Within rev-vdW-DF2, Zr(CH3)Cp adsorbed on Al-terminated D023-ZrAl3(110) is found to have a shortest bond from adsorbate Zr to surface Al of 2.83 Å, a shortest bond from adsorbate C to surface Al of 2.15 Å, a longest Zr-C bond length within the adsorbate of 2.56 Å and a longest C-C bond length within the adsorbate of 1.43 Å.